DFT results

Q: What does MS2 give for a Si-on-Al substitution (Si(Al)) (next to 3 As and 1 Sb) in Al₃PAsSb in P3m1, #156 (8.33% Si) (remark: doubtful)?
A: The cell spin magnetic moment is 0.444 μB and the max. atomic spin moment ms is 0.062 μB.

Q: What does r2SCAN give for a neutral Si vacancy defect (v(Si)) (next to 3 N and 1 O) in BaSi₆N₈O in Imm2, #44 (32-atom cell)?
A: The cell spin magnetic moment is 3.999 μB.

Q: What does vdW-DF-cx give for a neutral Cu vacancy defect (v(Cu)) in Cu₂PtWO₆ in R-3, #148 (40-atom cell) (remark: doubtful: the run may have ended in a false, metastable or unconverged electronic or spin state)?
A: The cell spin magnetic moment is 0.004 μB and the max. atomic spin moment ms is 0.001 μB.

Q: What does PBEsol give for a Mn-on-Cu substitution (Mn(Cu)) in Cu₂O in P4₂/nnm, #134 (under -1.5% of biaxial strain in the (001) plane, 1 in 16)?
A: The cell spin magnetic moment is 4.031 μB.

Task: estimate the PBEsol result for a neutral Ca vacancy defect (v(Ca)) in calcite CaCO₃ (40-atom cell).
Answer: cell spin magnetic moment 2 μB and max. atomic spin moment ms 0.132 μB

Task: estimate the r2SCAN result for a Ca-on-Y substitution (Ca(Y)) (site 1 of 3) in LaY₃O₆ in P3m1, #156 (1 in 12).
Answer: cell spin magnetic moment 1 μB and max. atomic spin moment ms 0.256 μB

Q: What does PBEsol give for neutral antisite Se on the Hg sublattice (Se(Hg)) (next to 3 S and 1 Se) in Hg₂Zn₂S₃Se in P3m1, #156 (32-atom cell)?
A: The cell spin magnetic moment is 2 μB and the max. atomic spin moment ms is 0.454 μB.

Q: What does PBEsol give for neutral antisite Fe on the Mn sublattice (Fe(Mn)) in MnFeCo₃Ni₃ in R-3m, #166 (32-atom cell) (remark: doubtful)?
A: The cell spin magnetic moment is 48.62 μB.

Q: What does LDA give for Se substituting for Cl in Rb2ClI in P4/mmm (1 in 8)?
A: The cell spin magnetic moment is 1 μB and the max. atomic spin moment ms is 0.714 μB.

Task: estimate the PBEsol result for Hf substituting for Bi in tetragonal scheelite BiVO4 in I41/a (1 in 4).
Answer: cell spin magnetic moment 1 μB and max. atomic spin moment ms 0.291 μB

Task: estimate the PBE+D3(BJ) result for a neutral Cu interstitial in W3MoSe8 in P-6m2 (36-atom cell) (remark: doubtful).
Answer: cell spin magnetic moment 0.230 μB and max. atomic spin moment ms 0.018 μB

Q: What does LDA give for a C-on-N substitution (C(N)) (next to 1 Al and 3 In) in InAlN₂ in R3m, #160 (1 in 14) (remark: doubtful: the moment doesn't fit the electron count, so bands are partly filled on this k-mesh)?
A: The cell spin magnetic moment is 0.778 μB and the max. atomic spin moment ms is 0.193 μB.

Task: estimate the LDA result for P substituting for O (next to 2 Zr) in Ba2ZrSnO6 in P4/mmm (1 in 24).
Answer: cell spin magnetic moment 1 μB and max. atomic spin moment ms 0.493 μB

Task: estimate the optB88-vdW result for a neutral N vacancy (site 3 of 6) in In2Ga3AlN6 in P3m1 (48-atom cell) (remark: doubtful).
Answer: cell spin magnetic moment 0.238 μB and max. atomic spin moment ms 0.042 μB

Q: What does RPBE give for an In-on-Zn substitution (In(Zn)) (site 2 of 2) in 4H-ZnS (6.25% In) (remark: doubtful: the moment doesn't fit the electron count, so bands are partly filled on this k-mesh)?
A: The cell spin magnetic moment is 0.667 μB and the max. atomic spin moment ms is 0.225 μB.

Q: What does PBE give for a neutral K vacancy (next to 3 Br and 3 Cl) in K3Cl2Br in P-6m2 (24-atom cell)?
A: The cell spin magnetic moment is 1 μB and the max. atomic spin moment ms is 0.225 μB.

Task: estimate the HSEsol result for a Si-on-P substitution (Si(P)) in AlBP₂ in P-4m2, #115 (1 in 16) (remark: doubtful).
Answer: cell spin magnetic moment 0.000 μB and max. atomic spin moment ms 0.000 μB

Task: estimate the r2SCAN result for a neutral Sn vacancy (site 3 of 3) in SnSiC2 in P3m1 (36-atom cell) (remark: doubtful: the moment doesn't fit the electron count, so bands are partly filled on this k-mesh).
Answer: cell spin magnetic moment 2.249 μB and max. atomic spin moment ms 0.403 μB

Q: What does WC give for an Y-on-Zr substitution (Y(Zr)) in HfZrO₄ in I4₁/a, #88 (1 in 4)?
A: The cell spin magnetic moment is 0.920 μB and the max. atomic spin moment ms is 0.111 μB.

Q: What does PBEsol give for a Sb-on-Cd substitution (Sb(Cd)) (site 1 of 2) in Mg₂Cd₂HgTe₅ in R3m, #160 (16.7% Sb) (remark: doubtful: the moment doesn't fit the electron count, so bands are partly filled on this k-mesh)?
A: The cell spin magnetic moment is 0.556 μB and the max. atomic spin moment ms is 0.119 μB.

Q: What does PBE+D3(BJ) give for a Ge-on-Sb substitution (Ge(Sb)) in Al₄PAs₂Sb in R3m, #160 (1 in 4) (remark: doubtful: the moment doesn't fit the electron count, so bands are partly filled on this k-mesh)?
A: The cell spin magnetic moment is 0.555 μB and the max. atomic spin moment ms is 0.043 μB.

Task: estimate the WC result for a W-on-Ta substitution (W(Ta)) in cubic Ba₂YTaO₆ (1 in 4) (remark: doubtful).
Answer: cell spin magnetic moment 0.333 μB and max. atomic spin moment ms 0.201 μB

Task: estimate the LDA result for an As-on-Se substitution (As(Se)) (site 1 of 3) in Cd₂SSe in P3m1, #156 (1 in 9) (remark: doubtful: the moment doesn't fit the electron count, so bands are partly filled on this k-mesh).
Answer: cell spin magnetic moment 0.555 μB and max. atomic spin moment ms 0.242 μB

Q: What does LDA give for a B-on-C substitution (B(C)) in magnesite (MgCO₃) (12.5% B)?
A: The cell spin magnetic moment is 1 μB and the max. atomic spin moment ms is 0.274 μB.

Q: What does PBEsol0 give for a Ni-on-Li substitution (Ni(Li)) in chalcopyrite LiInTe₂ in I-42d, #122 (1 in 8)?
A: The cell spin magnetic moment is 1 μB and the max. atomic spin moment ms is 0.927 μB.

Q: What does PBEsol give for a neutral P vacancy defect (v(P)) in wurtzite GaP (36-atom cell) (remark: doubtful)?
A: The cell spin magnetic moment is 0.330 μB and the max. atomic spin moment ms is 0.025 μB.

Task: estimate the LDA result for a C-on-N substitution (C(N)) (site 4 of 4) in GaAl₃N₄ in P3m1, #156 (under +3% of biaxial strain in the (0001) plane, 25% C) (remark: doubtful).
Answer: cell spin magnetic moment 0.209 μB and max. atomic spin moment ms 0.061 μB

Q: What does HSE06 give for an As-on-S substitution (As(S)) (next to 3 W) in WVS₂Se₂ in P3m1, #156 (25% As)?
A: The cell spin magnetic moment is 1.237 μB and the max. atomic spin moment ms is 1.065 μB.

Task: estimate the LDA result for a N-on-O substitution (N(O)) (site 4 of 6) in SbTiNbO₆ in P-1, #2 (8.33% N).
Answer: cell spin magnetic moment 1 μB and max. atomic spin moment ms 0.682 μB

Task: estimate the r2SCAN result for a S-on-Cl substitution (S(Cl)) in matlockite-type SrFCl (1 in 8).
Answer: cell spin magnetic moment 0.999 μB and max. atomic spin moment ms 0.515 μB

Task: estimate the PBEsol result for an Au-on-Cd substitution (Au(Cd)) in greenockite (CdS) (1 in 18) (remark: doubtful: the moment doesn't fit the electron count, so bands are partly filled on this k-mesh).
Answer: cell spin magnetic moment 0.750 μB and max. atomic spin moment ms 0.190 μB

Q: What does PBEsol give for Ba substituting for Rb in RbCl in Cmmm (under -1.2% of biaxial strain in the (110) plane, 12.5% Ba) (remark: doubtful: the moment doesn't fit the electron count, so bands are partly filled on this k-mesh)?
A: The cell spin magnetic moment is 0.682 μB and the max. atomic spin moment ms is 0.070 μB.